## a 2-atom Mg cluster on bare AlN(10-10), lowest flat-lying form
r²SCAN+rVV10 results
remark: the program warned about an electronic state
smallest Mg-Mg separation within the cluster: 3.75 Å
shortest adsorbate–N(surface) distance: 2.13 Å
Σq_Bader over the cluster atoms: 2.71 e
net spin magnetisation of the cluster by Hirshfeld partitioning: 0.3 μB
cluster/support interaction energy with the isolated cluster kept at its adsorbed geometry (positive for attraction): 3.14 eV

## aqueous-phase Si–O bond scission by HF + H3O⁺ in the SiO2 model cluster Si(OH)3-OSi(OH)2F, reactants plus 3 explicit H2O, preformed etchant complex conc. 1 M, associative mechanism
B3LYP-D4/C-PCM results
remark: this method missed its lab check; a lower path may exist
Gibbs free energy increase at 25 °C between the two points that define the ωB97M-V barrier: 51.6 kJ mol⁻¹

## bare Rh(111) slab, surface Rh atom (bonded to 9 Rh, and to C and 2 Co of the adsorbate; 0.1 Å above the adsorbate-free surface's top heavy atom) beside intact adsorbed dicobalt hexacarbonyl tert-butylacetylene, areal coverage of 1.01 per square nanometer
r²SCAN on r²SCAN+rVV10 geometries results
remark: partly dissociated, with a bond stretched by over 18%; at best metastable, as a reacted form is lower
ground-state QTAIM charge of Rh: -0.02 e
final-state partial charge on Rh from Bader analysis, including the charge of the core hole: -0.14 e

## β-Si3N4(0001) terminated with 6.0 NH2 and 6.0 NH groups per nm², reaction N-H* + V(NMe2)4 → N-V(NMe2)3* + HNMe2 (first ligand exchange), surface supercell of 1.50 nm²
r²SCAN+rVV10 results
remark: not checked against measurements; includes a rearrangement after desorption
desorption energy of the gaseous product: -0.66 eV

## amorphous In-Ga-Zn oxide (In:Ga:Zn = 2:3:1), H atom (neighbours Ga at 1.65 Å (which has 4 O), Zn at 1.72 Å (3 O); nearest O at 2.53 and 2.58 Å) at an O vacancy with one H 2.0 Å away (charge -1; as H on metal; the missing O was bonded to 1 In and 2 Ga; the metals nearest to the vacant site are In at 1.5 Å, Ga at 2.0 Å, Ga at 2.6 Å, Zn at 3.3 Å and Ga at 3.4 Å)
r2SCAN meta-GGA results
remark: such values missed their lab check, which had only other elements; a learned potential made the glass; it may ionize in a larger cell; metals trap two of the electrons, and in HSE06 such forms are almost never as stable as charge +1
quadrupolar coupling C_Q(²H): 0.084 MHz
EFG tensor asymmetry: 0.15

## hydrogen-terminated silicon (110) surface (one H per topmost atom) after uptake of 0.8 HCl per square nanometer, recoil ejection of Cl from the surface, primary knock-on atom Cl, 0.85 Å deeper than the outermost atom, 1 Cl–Si bond to the slab, directed along the normal toward vacuum, 1.25 nm² cell, 0 K
r²SCAN+rVV10 on r²SCAN geometries results
remark: the same calculation in r2SCAN missed its lab check on differences between elements' cohesive energies
energy to remove a neutral Cl atom to infinity without relaxation: 4.25 eV

## pristine anatase TiO2(101), surface Ti atom (bonded to 5 O, and to C of the adsorbate; 0.7 Å below the adsorbate-free surface's top heavy atom) beside intact adsorbed AlMe3, areal coverage of 0.86 per square nanometer
r²SCAN+rVV10 results
minimum Ti–O bond length: 1.91 Å
longest Ti–O bond length: 1.97 Å
substrate–adsorbate bond distance d(Ti–C): 2.37 Å

## gas-phase reaction cyclo[C(CHCHO)CHCHCHCH] → cyclo[C(CHCO)CHCHCHCH] + H
a collision-limit estimate on CCSD(T)//PBE0-D3(BJ) with Lindemann falloff results
remark: not checked against measurements
common logarithm of an upper bound to k in s⁻¹ at 300 °C, N2 bath gas at 100 Pa: -12.5

## surface decomposition of IrO(chd)* to Ir(chd)* + O* on Ir(100), chd: 1,3-cyclohexadiene
rev-vdW-DF2 results
remark: this method missed its lab check
forward activation barrier from the adsorbed reactant: 0.60 eV

## polar orthorhombic ZrO2 (space group Pca2₁), (011) film at -3% in-plane biaxial strain, single-domain switching, polar and nonpolar (spacer) layers trading places
HSE06 on r²SCAN+rVV10 geometries results
calculated band gap (at the transition state): 5.6 eV

## InAl3P4 [P-43m], interstitial Ta, an ordered alloy
DD-RSH-CAM results
remark: a lower state may be missing; this method missed its lab check on levels
no-phonon line energy for hole trapping by the defect in charge state +1: 1.38 eV
Franck–Condon shift for hole capture at charge +1: 0.16 eV
mean phonon energy E_ph for capture of a hole by the +1 charge state: 39 meV
lower bound on the HR factor for hole capture at charge +1: 4.1
classical hole capture barrier from the configuration coordinate diagram (initial charge +1): 2.33 eV
E_em (radiative h⁺ capture, initial charge +1): 1.22 eV

## amorphous SiO2 with an amorphous HfO2 overlayer, Hf atom (bonded to 6 O at 1.92 to 2.58 Å; 2.2 Å from the defect's centre; 4.7 Å into the amorphous HfO2 from the other interface) at an O vacancy (charge +2; 5.5 Å into the amorphous HfO2 from the interface) in a stack
r²SCAN ΔSCF on HSE06 geometries results
remark: atoms' shifts narrowly missed their lab check; one small model of the interface; the frozen core made Hf's shifts 21% too large in test molecules
ΔE_B(Hf 4f) relative to the same atom in the defect-free system: 0.61 eV

## amorphous Ta2O5 surface at a coverage of 4.7 OH per nm², C atom (bonded to H, N and C; one of 2 alike) of intact adsorbed pyridine, areal coverage of 0.79 per square nanometer
HSE06 ΔSCF on r²SCAN+rVV10 geometries results
remark: its lab check passed, but had no case like this; one small patch, and a learned potential made the glass; the surface is metastable, as it has a lower form
C 1s binding energy (referenced to the vacuum level of the adsorbate-free surface, calibrated to one measured line): 290.54 eV

## alpha-Al2O3 [R-3c], F on O's site next to a vacancy of O, net spin 0 μB at charge +3 and 1 μB at charge +2, in a metastable form at charge +2
DD-r²SCAN results
remark: the pair isn't bound at some charges; such values missed their lab check
vertical emission energy for radiative electron capture at charge state +3: 3.61 eV
vertical excitation energy from the defect level to the CBM, initial charge state +2: 7.18 eV
photon energy of vertical emission on hole capture at charge +2, if radiative: 2.97 eV
vertical photoionisation energy for hole release from charge state +3: 6.54 eV

## wurtzite Al0.67Sc0.33N with C on 4.17% of the anion sites and O on 4.17% of the anion sites, stress-free, one quasi-random Al32Sc16C2N44O2 cell, uniform polarization reversal through the layered hexagonal structure
HSE06 on r²SCAN+rVV10 geometries results
remark: not checked against measurements
barrier height for polarization switching: 86.5 meV per formula unit

## CH3CH(CH3)OH(a) → CH3CH(CH2)OH(a) + H(a) on Ru(0001) precovered with 1.3 2,4-dimethylpentadienyl/nm², 1.59 nm² cell, dmpd: 2,4-dimethylpentadienyl
harmonic transition-state theory on r²SCAN+rVV10//rev-vdW-DF2 results
remark: the same calculation in rev-vdW-DF2 missed its lab check on clean surfaces' barriers; any barrier to entering the layer is left out; may be too fast, as any rise to the separated fragments isn't counted
log10(reaction probability per collision from the gas) at 300 °C, site blocking by the layer ignored: -0.9

## InGaZnO4 [P2/m], W on In's site next to a vacancy of Ga, Ga and Zn ordered in rows, charge -1, spin 1/2, on the In site with 6 O at a mean 2.19 Å, about C1 symmetry, nucleus: Ga with 5 O at 1.85 to 2.15 Å, 3.67 Å from the atom with the most spin
HSE06 hybrid DFT results
remark: sensitive to the k-mesh
⁶⁹Ga nuclear quadrupole coupling eQV_zz/h: 18.1 MHz
asymmetry parameter of the electric-field-gradient (EFG) tensor: 0.18
net spin within the atom's Voronoi cell: 0.002 electrons
s-projected spin magnetization within the atom's PAW sphere: 0.001 electrons
PAW-sphere p spin population of the atom: 0.001 electrons

## cleavage of the Ti-O bond in Ti(OH)3-OSi(OH)3 (a model cluster for Ti silicate) by aqueous HF, extra explicit waters: 3, etchant: 1 M, path: new group binds to the metal first
B3LYP-D4/C-PCM results
remark: this method missed its lab check; the metal has fewer neighbors than in many solids, so may react far more easily than its film; the metal may hold too few waters; ωB97M-V's barriers on metals are below measured ones; forms with a further bridge, which can be much lower, were left out
Gibbs free energy increase at 25 °C between the two points that define the ωB97M-V barrier: 28.0 kJ mol⁻¹

## In-Ga-Zn oxide (amorphous, 1:4:1 metal atomic ratio), Ga atom (bonded to 4 O at 1.82 to 1.88 Å) (the higher in coupling of 2 such), sample 5, generated by quenching, no defect introduced
r2SCAN meta-GGA results
remark: such values missed their lab check; a learned potential made the glass
NQCC C_Q for Ga-71: 10.9 MHz
EFG tensor asymmetry: 0.89

## V_Si near the interface of HfO2-capped SiO2 on Si(110), 2.7 Å into the Si from interface 4, the lower (110) face of Si against SiO2, at a site bonded to 4 Si
r2SCAN meta-GGA results
remark: one site in one model; a nearby site is lower; a lower state of another sort isn't counted; the same calculation in HSE06 missed its lab check
effective correlation energy U_eff at charge state -1: 0.41 eV

## Ge(110):H, reaction Ga(CH3)3(g) + H* → Ga(CH3)2* + CH4(g) (exchange with a surface group; the two bonds swap partners) at a surface Ge atom, surface supercell of 1.36 nm²
RPBE//r²SCAN+rVV10 results
remark: not checked against measurements
E_a (relative to the adsorbed state): 1.16 eV
TS energy vs. separated reactants: 1.39 eV
reverse barrier height with respect to the products in their adsorbed state: 1.97 eV
energetic span of the reaction path, desorption included (largest rise from any state to a later one): 1.39 eV

## zinc blende Al0.75Sc0.25N with C on 4.17% of the anion sites and O on 4.17% of the anion sites, stress-free, one quasi-random Al36Sc12C2N44O2 cell
DFT-LDA results
remark: not checked against measurements
cell length a: 4.464 Å

## N on O's site near the interface of SiO2 on the polar faces of Al0.25Ga0.75N, 1.2 Å into the amorphous SiO2 from interface 2, the N face, (000-1), of Al0.25Ga0.75N against SiO2, at a site bonded to 2 Si
TASK results
remark: one site in one model; includes a wider rearrangement of the stack; not converged with the cell's size; the same calculation in HSE06 missed its lab check
+2/+1 trap level above the Al0.25Ga0.75N valence band edge: 0.13 eV
+1/-1 trap level above the Al0.25Ga0.75N valence band edge: 1.73 eV

## silicon dangling bond (three oxygen neighbors) with added bromine near the interface between SiO2 and the polar faces of 4H-SiC, in a-SiO2 4.6 Å from interface 1, the Si-face 4H-SiC(0001)/a-SiO2 interface
r2SCAN meta-GGA results
remark: one site in one model; the site was built around H, so may be tight; a lower structure may be missing; not checked against measurements
binding energy of Br relative to a free Br atom (positive if bound), charge state 0 before and after binding: 3.97 eV
E_b(Br) (free-atom reference, E_F = E_V of 4H-SiC, positive if bound): 2.47 eV
Br binding energy E_b (free-atom reference, positive if bound, E_F at 4H-SiC midgap): 3.77 eV
E_bind(Br) (isolated-atom reference, exothermic positive, E_F = E_CBM of 4H-SiC): 3.97 eV

## GaAs(100)-(2×2), ending in As dimers with one H each, surface As atom (bonded to 2 Ga and As; 0.2 Å below the adsorbate-free surface's top heavy atom) beside reacted SiMe3(NMe2) (turned into C5H16NSi (with H from the slab, with no bond to the surface)), areal coverage of 0.78 per square nanometer
r²SCAN+rVV10 results
remark: other products may be lower
minimum As–Ga bond length: 2.46 Å
longest As–Ga bond length: 2.47 Å
interatomic distance between bonded As atoms: 2.51 Å

## ruthenium silicide RuSi [Pm-3m, no. 221], biaxial tension, ε_xx = ε_yy, σ_zz = 0, z ⊥ (111)
r2SCAN meta-GGA results
bond distance r_Ru–Si (bond with the largest elongation, ε_biaxial = 0%): 2.523 Å
bond distance r_Ru–Si (bond with the largest elongation, ε_biaxial = 0.8%): 2.538 Å
bond distance r_Ru–Si (bond with the largest elongation, ε_biaxial = 2%): 2.562 Å
bond distance r_Ru–Si (bond with the largest elongation, ε_biaxial = 4%): 2.603 Å

## amorphous Ga-Zn-O with Ga:Zn = 2:1, Ga atom (bonded to 5 O; to 4 O without the defect; 2.85 Å from the defect) at interstitial H (charge -1; as H on metal; nearest metals Zn at 1.7 Å, Ga at 1.7 Å, Ga at 2.8 Å, Ga at 3.0 Å and Ga at 3.4 Å)
r2SCAN meta-GGA results
remark: such values missed their lab check; a learned potential made the glass; usually not the lowest form at this charge
NQCC C_Q for Ga-71: 24.5 MHz
EFG tensor asymmetry: 0.27

## gaseous CF3CH2CF3, name: 1,1,1,3,3,3-hexafluoropropane
G0W0@ωB97X-D3(BJ)//ωB97X-D3(BJ) results
binding energy of the occupied level numbered 1 from the HOMO, degenerate sets counted once: 14.3 eV
binding energy of the occupied level numbered 2 from the HOMO, degenerate sets counted once: 14.9 eV
binding energy of the occupied level numbered 3 from the HOMO, degenerate sets counted once: 15.6 eV
binding energy of the occupied level numbered 4 from the HOMO, degenerate sets counted once: 15.6 eV
binding energy of the occupied level numbered 5 from the HOMO, degenerate sets counted once: 16.0 eV
binding energy of the occupied level numbered 6 from the HOMO, degenerate sets counted once: 16.4 eV

## the reaction CHNC(CH3)NCH* → CHNC(CH3)NC* + H* on Al/Ru-terminated RuAl(110)
harmonic transition-state theory on optB88-vdW//rev-vdW-DF2 results
remark: the same calculation in rev-vdW-DF2 missed its lab check on barriers
log10 of the forward rate constant in s⁻¹ at 200 °C: 10.7
log10 of the forward rate constant in s⁻¹ at 300 °C: 11.2
log10 of the forward rate constant in s⁻¹ at 400 °C: 11.5
log10 of the backward rate constant in site⁻¹ s⁻¹ at 300 °C and unit coverages: 4.7

## second intermediate in the aqueous cleavage of the Si-O bond of Si(OH)3-OB(OH)3⁻ (a cluster model of borosilicate glass) by HF2⁻ with NH4⁺, 3 further explicit waters, etchant at 1 mol/L, its parts already together, associative path; at this point: adduct
ωB97M-V/SMD//B3LYP-D4 results
Wiberg bond index of the Si–O bond to the leaving group: 0.31
IAO partial charge of the central Si: 1.91 e
charge of the departing O atom in the intrinsic atomic orbital basis: -0.73 e
Wiberg bond order of the new Si–F bond: 0.52

## bare Cu(100) slab, surface Cu atom (bonded to 8 Cu, and to O of the adsorbate; level with the adsorbate-free surface's top heavy atom; one of 6 alike) beside reacted H2O2 (split into 2 × OH (on Cu)), areal coverage of 0.99 per square nanometer
r²SCAN+rVV10 results
remark: other products may be lower
lower end of the Cu–Cu bond-length range: 2.47 Å
Cu-Cu bond length (max): 2.59 Å
substrate–adsorbate bond distance d(Cu–O): 2.15 Å

## the reaction SiH2Cl2* → SiH2Cl* + Cl* on Si-terminated Mo3Si(110) precovered with 14.8 F per nm², 1.35 nm² cell
optB88-vdW//rev-vdW-DF2 results
remark: the same calculation in rev-vdW-DF2 missed its lab check on clean surfaces' barriers; the layer has a lower arrangement that the search missed; the surface itself rearranges; counts from the reactant's rearranged layer; the top may be too high, as its layer is in a higher form than the reactant's; may include a further rebuilding of the surface
transition-state energy referenced to the vapour-phase reactant: 2.02 eV